Relaxed structures from a DFT study of Ga on Si's site next to Se on Si's site in Si (Fd-3m)

They can include metastable forms and reference structures, such as a clean host or a free molecule. Learned potentials proposed many of the starting structures, and made any amorphous part.

A periodic cell (GaSeSi214, net moment 1 μB), relaxed in HSE06:
216
Lattice="16.3327 0 0 0 0 16.3327 0 -16.3327 0" pbc="T T T"
Si 0.664 -15.638 0.707
Si 6.129 -15.65 0.683
Si 11.567 -15.65 0.683
Si 3.405 -12.926 0.683
Si 8.847 -12.929 0.682
Si 14.288 -12.927 0.683
Si 0.681 -10.205 0.682
Si 6.126 -10.208 0.682
Si 11.57 -10.205 0.681
Si 3.405 -7.488 0.683
Si 8.85 -7.485 0.681
Si 14.296 -7.479 0.676
Si 0.697 -4.767 0.684
Si 6.128 -4.766 0.683
Si 11.576 -4.759 0.676
Si 3.417 -2.058 0.707
Si 8.85 -2.041 0.682
Si 14.288 -2.025 0.684
Si 4.762 -14.293 2.041
Si 10.207 -14.29 2.043
Si 2.04 -11.564 2.046
Si 7.485 -11.57 2.043
Si 12.929 -11.565 2.043
Si 4.765 -8.848 2.043
Si 10.209 -8.846 2.042
Si 15.652 -8.843 2.041
Si 2.041 -6.133 2.049
Si 7.489 -6.126 2.043
Si 12.933 -6.122 2.039
Si 10.212 -3.403 2.041
Si 15.657 -3.398 2.03
Si 2.041 -0.681 2.042
Si 7.491 -0.682 2.046
Si 12.922 -0.681 2.049
Si 15.65 -14.273 2.06
Si 4.782 -3.404 2.06
Si 3.401 -15.653 3.403
Si 8.848 -15.651 3.405
Si 14.288 -15.65 3.405
Si 0.68 -12.919 3.414
Si 6.124 -12.931 3.403
Si 11.569 -12.928 3.403
Si 3.404 -10.207 3.405
Si 8.847 -10.208 3.402
Si 14.291 -10.205 3.402
Si 0.682 -7.491 3.407
Si 6.126 -7.486 3.403
Si 11.571 -7.484 3.4
Si 3.405 -4.766 3.405
Si 8.85 -4.764 3.402
Si 14.296 -4.759 3.396
Si 0.68 -2.042 3.401
Si 6.136 -2.042 3.413
Si 11.564 -2.04 3.407
Si 2.042 -14.29 4.763
Si 7.485 -14.291 4.764
Si 12.928 -14.29 4.765
Si 4.764 -11.57 4.764
Si 10.208 -11.569 4.764
Si 15.651 -11.563 4.768
Si 2.042 -8.849 4.766
Si 7.486 -8.847 4.764
Si 12.929 -8.846 4.762
Si 4.765 -6.127 4.765
Si 10.209 -6.125 4.762
Si 15.652 -6.124 4.76
Si 2.041 -3.404 4.762
Si 7.492 -3.404 4.768
Si 12.931 -3.403 4.76
Si 4.765 -0.68 4.763
Si 10.206 -0.68 4.766
Si 15.651 -0.681 4.762
Si 0.679 -15.652 6.121
Si 6.125 -15.652 6.124
Si 11.566 -15.651 6.124
Si 3.403 -12.93 6.124
Si 8.847 -12.93 6.125
Si 14.289 -12.929 6.124
Si 0.68 -10.207 6.124
Si 6.125 -10.208 6.125
Si 11.569 -10.208 6.124
Si 3.404 -7.488 6.124
Si 8.847 -7.486 6.124
Si 14.291 -7.485 6.121
Si 0.681 -4.766 6.121
Si 6.126 -4.765 6.124
Si 11.57 -4.764 6.121
Si 3.403 -2.043 6.121
Si 8.848 -2.042 6.124
Si 14.289 -2.041 6.121
Si 4.766 -14.289 7.484
Si 10.207 -14.291 7.486
Si 15.652 -14.292 7.483
Si 2.043 -11.565 7.482
Si 7.486 -11.569 7.486
Si 12.929 -11.57 7.486
Si 15.651 -8.851 7.48
Si 4.764 -8.848 7.486
Si 10.208 -8.847 7.485
Si 2.04 -6.129 7.481
Si 7.485 -6.126 7.486
Si 12.929 -6.126 7.482
Si 4.763 -3.403 7.483
Si 10.204 -3.404 7.48
Si 15.647 -3.407 7.479
Si 2.04 -0.682 7.48
Si 7.49 -0.679 7.482
Si 12.926 -0.682 7.481
Si 3.402 -15.653 8.839
Si 8.848 -15.652 8.847
Si 14.289 -15.65 8.842
Si 0.674 -12.922 8.838
Si 6.124 -12.931 8.847
Si 11.569 -12.931 8.848
Si 3.403 -10.207 8.847
Si 8.847 -10.208 8.846
Si 14.289 -10.208 8.845
Si 0.68 -7.497 8.835
Si 6.124 -7.486 8.848
Si 11.569 -7.486 8.845
Si 3.405 -4.766 8.842
Si 8.847 -4.765 8.845
Si 14.288 -4.767 8.844
Si 0.677 -2.045 8.836
Si 6.133 -2.048 8.838
Si 11.558 -2.042 8.835
Si 2.053 -14.27 10.187
Si 7.488 -14.289 10.206
Si 12.93 -14.293 10.21
Si 4.766 -11.567 10.206
Si 10.207 -11.57 10.207
Si 15.652 -11.566 10.208
Si 2.042 -8.847 10.206
Si 7.485 -8.848 10.207
Si 12.928 -8.848 10.207
Si 4.762 -6.124 10.21
Si 10.207 -6.127 10.207
Si 15.65 -6.143 10.189
Si 2.016 -3.424 10.195
Si 7.489 -3.403 10.208
Si 12.912 -3.404 10.189
Si 4.784 -0.669 10.187
Si 10.208 -0.68 10.207
Si 15.63 -0.706 10.195
Si 0.586 -15.56 11.476
Si 3.495 -2.136 11.476
Si 6.132 -15.653 11.57
Si 11.569 -15.653 11.57
Si 3.402 -12.923 11.57
Si 8.848 -12.93 11.569
Si 14.289 -12.926 11.566
Si 0.679 -10.204 11.568
Si 6.125 -10.207 11.569
Si 11.566 -10.207 11.567
Si 3.401 -7.486 11.57
Si 8.848 -7.488 11.567
Si 14.288 -7.488 11.566
Si 0.664 -4.791 11.555
Si 6.129 -4.766 11.566
Si 11.567 -4.766 11.566
Si 14.264 -2.058 11.555
Si 8.85 -2.043 11.568
Si 4.784 -14.27 12.918
Si 10.208 -14.29 12.929
Si 2.04 -11.563 12.932
Si 7.49 -11.565 12.929
Si 12.926 -11.564 12.931
Si 4.765 -8.847 12.929
Si 10.206 -8.849 12.929
Si 15.651 -8.845 12.93
Si 2.041 -6.125 12.931
Si 7.491 -6.129 12.931
Si 12.922 -6.133 12.93
Si 10.21 -3.404 12.93
Si 15.624 -3.431 12.871
Si 7.492 -0.682 12.932
Si 12.929 -0.681 12.931
Se 2.099 -0.623 12.873
Si 15.63 -14.279 12.955
Si 4.776 -3.424 12.955
Si 8.85 -15.652 14.292
Si 14.264 -15.638 14.307
Si 0.677 -12.919 14.294
Si 6.133 -12.922 14.298
Si 11.558 -12.919 14.291
Si 3.403 -10.204 14.292
Si 8.848 -10.207 14.291
Si 14.289 -10.205 14.291
Si 0.68 -7.485 14.292
Si 6.136 -7.497 14.291
Si 11.564 -7.491 14.289
Si 3.417 -4.791 14.307
Si 8.85 -4.766 14.291
Si 14.288 -4.767 14.274
Si 6.136 -2.045 14.294
Si 11.57 -2.042 14.292
Si 3.495 -15.56 14.385
Ga 0.581 -2.141 14.39
Si 15.657 -6.113 15.647
Si 12.941 -3.398 15.647
Si 2.016 -14.279 15.674
Si 7.489 -14.292 15.652
Si 12.912 -14.273 15.654
Si 4.763 -11.566 15.652
Si 10.204 -11.563 15.654
Si 15.647 -11.562 15.657
Si 7.492 -8.851 15.654
Si 2.041 -8.845 15.653
Si 12.931 -8.843 15.652
Si 4.782 -6.143 15.654
Si 10.212 -6.124 15.652
Si 2.101 -3.431 15.681
Si 7.492 -3.407 15.657
Si 4.776 -0.706 15.674
Si 10.21 -0.681 15.653
Si 15.624 -0.621 15.681

A periodic cell (GaSeSi214, charge +1), relaxed in HSE06:
216
Lattice="16.3327 0 0 0 0 16.3327 0 -16.3327 0" pbc="T T T"
Si 6.131 -15.65 0.685
Si 11.568 -15.65 0.679
Si 0.68 -15.65 0.678
Si 3.403 -12.928 0.681
Si 8.848 -12.929 0.68
Si 14.289 -12.929 0.679
Si 0.681 -10.203 0.685
Si 6.126 -10.208 0.68
Si 11.568 -10.209 0.68
Si 3.404 -7.487 0.679
Si 8.847 -7.487 0.68
Si 14.289 -7.492 0.685
Si 0.681 -4.766 0.68
Si 6.126 -4.765 0.679
Si 11.567 -4.765 0.681
Si 3.405 -2.042 0.68
Si 8.842 -2.042 0.685
Si 14.288 -2.041 0.678
Si 4.766 -14.288 2.04
Si 10.207 -14.289 2.04
Si 15.652 -14.289 2.039
Si 2.043 -11.57 2.043
Si 7.487 -11.569 2.041
Si 12.928 -11.568 2.04
Si 4.764 -8.848 2.04
Si 10.207 -8.848 2.041
Si 15.651 -8.845 2.043
Si 2.042 -6.127 2.038
Si 7.487 -6.126 2.04
Si 12.927 -6.127 2.04
Si 4.765 -3.403 2.038
Si 10.209 -3.404 2.043
Si 15.649 -3.404 2.035
Si 2.043 -0.678 2.035
Si 7.484 -0.679 2.043
Si 12.928 -0.68 2.039
Si 3.403 -15.652 3.397
Si 8.843 -15.65 3.397
Si 14.284 -15.645 3.396
Si 0.677 -12.931 3.404
Si 6.125 -12.929 3.402
Si 11.566 -12.927 3.4
Si 3.404 -10.209 3.402
Si 8.847 -10.208 3.402
Si 14.289 -10.204 3.397
Si 0.684 -7.489 3.4
Si 6.127 -7.488 3.4
Si 11.568 -7.486 3.402
Si 3.41 -4.771 3.394
Si 8.848 -4.765 3.402
Si 14.29 -4.764 3.397
Si 0.68 -2.041 3.389
Si 6.128 -2.045 3.4
Si 11.57 -2.038 3.404
Si 2.043 -3.404 4.741
Si 15.652 -0.68 4.744
Si 2.05 -14.292 4.765
Si 7.487 -14.288 4.761
Si 12.926 -14.287 4.761
Si 4.765 -11.569 4.763
Si 10.207 -11.568 4.763
Si 15.651 -11.558 4.753
Si 2.042 -8.85 4.762
Si 7.487 -8.848 4.763
Si 12.927 -8.848 4.761
Si 4.767 -6.128 4.761
Si 10.208 -6.126 4.763
Si 15.642 -6.135 4.753
Si 7.489 -3.403 4.762
Si 12.931 -3.411 4.765
Si 4.774 -0.67 4.753
Si 10.197 -0.679 4.753
Si 6.13 -15.652 6.125
Si 0.646 -15.638 6.118
Si 11.55 -15.649 6.106
Si 3.401 -12.926 6.126
Si 8.846 -12.928 6.124
Si 14.287 -12.911 6.106
Si 0.681 -10.209 6.122
Si 6.126 -10.209 6.124
Si 11.567 -10.207 6.124
Si 3.41 -7.494 6.117
Si 8.848 -7.487 6.124
Si 14.29 -7.491 6.125
Si 0.708 -4.791 6.098
Si 6.133 -4.771 6.117
Si 11.565 -4.762 6.126
Si 3.43 -2.07 6.098
Si 8.848 -2.042 6.122
Si 14.277 -2.007 6.118
Si 15.597 -3.482 7.407
Si 2.121 -0.625 7.407
Si 4.763 -14.292 7.478
Si 10.206 -14.287 7.485
Si 15.635 -14.259 7.476
Si 2.04 -11.567 7.487
Si 7.484 -11.57 7.484
Si 12.926 -11.567 7.485
Si 15.649 -8.853 7.484
Si 4.765 -8.85 7.486
Si 10.209 -8.845 7.484
Si 2.043 -6.147 7.485
Si 7.489 -6.127 7.486
Si 12.931 -6.124 7.478
Si 4.786 -3.404 7.485
Si 10.206 -3.401 7.488
Si 7.492 -0.678 7.484
Si 12.898 -0.664 7.476
Si 8.849 -15.65 8.848
Si 14.249 -15.611 8.786
Si 0.679 -12.925 8.849
Si 11.556 -12.917 8.848
Si 3.405 -10.209 8.847
Si 8.842 -10.203 8.847
Si 14.288 -10.21 8.848
Si 0.68 -7.5 8.847
Si 6.127 -7.489 8.843
Si 3.43 -4.791 8.819
Si 8.848 -4.766 8.847
Se 0.72 -2.081 8.808
Si 6.139 -2.041 8.847
Si 11.563 -2.04 8.849
Si 3.41 -15.638 8.881
Si 6.123 -12.931 8.85
Si 11.57 -7.484 8.85
Si 14.276 -4.771 8.881
Si 2.051 -14.259 10.225
Si 7.489 -14.289 10.208
Si 12.917 -14.278 10.198
Si 4.774 -11.558 10.209
Si 10.199 -11.561 10.208
Si 15.649 -11.568 10.211
Si 2.043 -8.853 10.211
Si 7.484 -8.845 10.209
Si 12.928 -8.85 10.208
Si 4.774 -6.135 10.218
Si 10.197 -6.135 10.209
Si 15.652 -6.144 10.208
Si 7.492 -3.404 10.211
Si 12.898 -3.412 10.225
Si 4.783 -0.68 10.208
Si 10.207 -0.678 10.211
Si 2.12 -3.482 10.263
Ga 15.516 -0.545 10.344
Si 11.575 -15.654 11.567
Si 0.741 -15.611 11.611
Si 6.131 -15.645 11.576
Si 3.421 -12.911 11.573
Si 8.848 -12.929 11.571
Si 14.293 -12.936 11.567
Si 0.68 -10.21 11.572
Si 6.131 -10.204 11.571
Si 11.568 -10.209 11.571
Si 3.403 -7.491 11.57
Si 8.843 -7.492 11.571
Si 14.284 -7.492 11.576
Si 0.646 -4.771 11.584
Si 6.13 -4.764 11.57
Si 11.55 -4.782 11.573
Si 14.249 -2.102 11.611
Si 3.409 -2.007 11.583
Si 8.849 -2.041 11.572
Si 4.766 -14.287 12.934
Si 10.211 -14.293 12.928
Si 15.662 -14.278 12.943
Si 2.043 -11.567 12.934
Si 7.488 -11.568 12.932
Si 12.932 -11.572 12.928
Si 4.766 -8.848 12.933
Si 10.207 -8.849 12.932
Si 15.652 -8.85 12.932
Si 2.049 -6.124 12.929
Si 7.487 -6.127 12.933
Si 12.926 -6.127 12.934
Si 4.763 -3.411 12.929
Si 10.206 -3.404 12.934
Si 7.489 -0.68 12.932
Si 12.917 -0.691 12.943
Si 15.635 -3.412 12.962
Si 2.051 -0.664 12.962
Si 8.848 -15.65 14.292
Si 14.293 -15.654 14.285
Si 3.421 -15.649 14.31
Si 0.679 -12.917 14.304
Si 6.128 -12.927 14.294
Si 11.57 -12.931 14.29
Si 3.403 -10.207 14.293
Si 8.848 -10.209 14.292
Si 14.289 -10.209 14.292
Si 0.677 -7.484 14.29
Si 6.125 -7.486 14.293
Si 11.566 -7.489 14.294
Si 3.401 -4.762 14.295
Si 8.846 -4.765 14.293
Si 14.287 -4.782 14.31
Si 0.679 -2.04 14.297
Si 6.123 -2.038 14.29
Si 11.556 -2.04 14.304
Si 12.932 -14.293 15.649
Si 2.043 -14.287 15.654
Si 7.488 -14.289 15.653
Si 4.764 -11.568 15.653
Si 10.209 -11.57 15.651
Si 15.652 -11.561 15.661
Si 2.043 -8.845 15.651
Si 7.487 -8.848 15.653
Si 12.928 -8.849 15.653
Si 4.765 -6.126 15.652
Si 10.207 -6.125 15.653
Si 15.651 -6.135 15.663
Si 2.04 -3.401 15.654
Si 7.484 -3.404 15.651
Si 12.926 -3.404 15.654
Si 4.774 -0.679 15.663
Si 10.199 -0.68 15.661
Si 15.649 -0.678 15.653

A periodic cell (GaSeSi214, charge +1), relaxed in HSE06:
216
Lattice="16.3327 0 0 0 0 16.3327 0 -16.3327 0" pbc="T T T"
Si 11.568 -15.65 0.683
Si 0.664 -15.642 0.712
Si 6.125 -15.643 0.678
Si 3.411 -12.93 0.678
Si 8.849 -12.927 0.683
Si 14.287 -12.927 0.684
Si 0.681 -10.204 0.681
Si 6.128 -10.206 0.683
Si 11.569 -10.205 0.681
Si 3.404 -7.487 0.683
Si 8.85 -7.486 0.681
Si 14.294 -7.482 0.677
Si 0.691 -4.775 0.692
Si 6.128 -4.767 0.684
Si 11.573 -4.761 0.677
Si 3.413 -2.058 0.712
Si 8.85 -2.041 0.681
Si 14.279 -2.031 0.692
Si 4.763 -14.292 2.044
Si 10.208 -14.289 2.042
Si 2.039 -11.57 2.039
Si 7.487 -11.568 2.042
Si 12.928 -11.565 2.043
Si 4.765 -8.847 2.042
Si 10.209 -8.845 2.042
Si 15.651 -8.845 2.042
Si 7.489 -6.127 2.043
Si 12.932 -6.123 2.04
Si 10.21 -3.404 2.042
Si 15.655 -3.4 2.035
Si 2.04 -0.682 2.046
Si 7.485 -0.683 2.039
Si 15.649 -14.272 2.06
Si 2.041 -6.137 2.053
Si 4.783 -3.406 2.06
Si 12.918 -0.681 2.053
Si 3.402 -15.653 3.403
Si 14.288 -15.65 3.404
Si 8.846 -15.65 3.401
Si 0.68 -12.919 3.412
Si 6.127 -12.928 3.402
Si 11.569 -12.928 3.403
Si 3.405 -10.209 3.401
Si 8.848 -10.206 3.402
Si 14.29 -10.205 3.402
Si 0.681 -7.493 3.41
Si 6.126 -7.486 3.403
Si 11.571 -7.484 3.401
Si 3.404 -4.767 3.404
Si 8.85 -4.765 3.402
Si 14.294 -4.761 3.398
Si 0.678 -2.044 3.403
Si 6.136 -2.042 3.412
Si 11.561 -2.041 3.41
Si 2.043 -14.288 4.762
Si 7.487 -14.289 4.762
Si 12.929 -14.289 4.764
Si 4.766 -11.567 4.762
Si 10.209 -11.567 4.763
Si 15.651 -11.562 4.767
Si 2.043 -8.851 4.768
Si 7.488 -8.846 4.763
Si 12.929 -8.845 4.762
Si 4.765 -6.126 4.764
Si 10.209 -6.125 4.762
Si 15.651 -6.125 4.761
Si 2.042 -3.404 4.76
Si 7.492 -3.404 4.767
Si 12.929 -3.404 4.761
Si 4.767 -0.679 4.762
Si 10.204 -0.679 4.768
Si 15.65 -0.68 4.76
Si 6.127 -15.651 6.121
Si 0.679 -15.65 6.117
Si 11.571 -15.65 6.126
Si 3.404 -12.927 6.121
Si 8.849 -12.928 6.123
Si 14.289 -12.927 6.122
Si 0.68 -10.209 6.125
Si 6.126 -10.206 6.123
Si 11.569 -10.206 6.123
Si 3.405 -7.484 6.126
Si 8.848 -7.485 6.123
Si 14.29 -7.486 6.122
Si 0.681 -4.765 6.121
Si 6.128 -4.766 6.122
Si 11.569 -4.765 6.122
Si 3.405 -2.043 6.117
Si 8.846 -2.042 6.125
Si 14.29 -2.041 6.121
Si 4.772 -14.283 7.477
Si 10.21 -14.289 7.484
Si 15.652 -14.29 7.479
Si 2.046 -11.565 7.482
Si 7.489 -11.566 7.482
Si 12.929 -11.568 7.484
Si 15.651 -8.85 7.479
Si 4.766 -8.845 7.484
Si 10.209 -8.846 7.484
Si 2.039 -6.123 7.486
Si 7.487 -6.125 7.484
Si 12.928 -6.127 7.482
Si 4.765 -3.402 7.479
Si 10.204 -3.404 7.479
Si 15.645 -3.409 7.478
Si 2.042 -0.68 7.471
Si 7.489 -0.676 7.482
Si 12.932 -0.683 7.486
Si 3.405 -15.65 8.824
Si 8.851 -15.651 8.844
Si 14.293 -15.643 8.847
Si 0.671 -12.919 8.835
Si 6.128 -12.926 8.843
Si 11.569 -12.928 8.845
Si 3.404 -10.204 8.844
Si 8.849 -10.206 8.845
Si 14.289 -10.206 8.843
Si 0.68 -7.496 8.836
Si 6.127 -7.485 8.845
Si 11.569 -7.486 8.845
Si 3.411 -4.762 8.847
Si 8.849 -4.766 8.844
Si 14.287 -4.767 8.843
Si 6.136 -2.051 8.835
Si 0.681 -2.041 8.827
Si 11.559 -2.042 8.836
Si 2.07 -14.263 10.18
Si 7.495 -14.283 10.2
Si 12.927 -14.292 10.209
Si 4.772 -11.56 10.2
Si 10.21 -11.567 10.206
Si 15.652 -11.563 10.207
Si 2.043 -8.845 10.204
Si 7.487 -8.845 10.206
Si 12.929 -8.847 10.206
Si 4.763 -6.128 10.209
Si 10.208 -6.126 10.206
Si 15.649 -6.143 10.188
Si 2.008 -3.416 10.2
Si 7.492 -3.402 10.207
Si 12.911 -3.406 10.188
Si 4.791 -0.652 10.18
Si 10.21 -0.679 10.204
Si 15.638 -0.714 10.2
Si 0.626 -15.572 11.489
Si 3.482 -2.096 11.489
Si 6.148 -15.65 11.567
Si 11.568 -15.653 11.57
Si 3.405 -12.907 11.567
Si 8.851 -12.928 11.568
Si 14.293 -12.93 11.56
Si 0.679 -10.201 11.566
Si 6.127 -10.204 11.568
Si 11.571 -10.209 11.567
Si 3.402 -7.487 11.57
Si 8.846 -7.484 11.567
Si 14.288 -7.487 11.567
Si 0.664 -4.795 11.558
Si 6.124 -4.761 11.56
Si 11.568 -4.767 11.567
Si 14.26 -2.058 11.558
Si 8.854 -2.043 11.566
Si 4.791 -14.263 12.901
Si 10.21 -14.288 12.929
Si 2.042 -11.554 12.93
Si 7.489 -11.565 12.925
Si 12.932 -11.57 12.933
Si 10.204 -8.851 12.929
Si 4.767 -8.845 12.929
Si 15.65 -8.844 12.93
Si 2.041 -6.129 12.931
Si 7.485 -6.123 12.933
Si 12.918 -6.136 12.93
Si 10.211 -3.404 12.93
Si 15.611 -3.443 12.868
Si 7.5 -0.68 12.93
Si 12.925 -0.682 12.931
Se 2.081 -0.641 12.89
Si 15.638 -14.283 12.964
Si 4.771 -3.416 12.964
Si 3.482 -15.572 14.345
Si 8.854 -15.65 14.293
Si 14.26 -15.642 14.307
Si 0.681 -12.91 14.291
Si 6.136 -12.919 14.3
Si 11.559 -12.919 14.292
Si 3.405 -10.201 14.293
Si 8.846 -10.209 14.292
Si 14.29 -10.204 14.29
Si 0.678 -7.486 14.293
Si 6.136 -7.496 14.292
Si 11.561 -7.493 14.291
Si 3.413 -4.795 14.307
Si 8.85 -4.765 14.29
Si 14.279 -4.775 14.28
Si 6.145 -2.041 14.291
Si 11.569 -2.044 14.293
Ga 0.545 -2.177 14.426
Si 15.655 -6.118 15.65
Si 12.937 -3.4 15.65
Si 2.008 -14.283 15.666
Si 7.492 -14.29 15.652
Si 12.911 -14.272 15.655
Si 4.765 -11.563 15.652
Si 10.204 -11.562 15.653
Si 15.645 -11.562 15.659
Si 7.493 -8.85 15.653
Si 2.042 -8.844 15.654
Si 12.929 -8.845 15.653
Si 4.783 -6.143 15.655
Si 10.21 -6.125 15.653
Si 2.103 -3.443 15.693
Si 7.493 -3.409 15.659
Si 4.771 -0.714 15.666
Si 10.211 -0.68 15.654
Si 15.611 -0.619 15.692
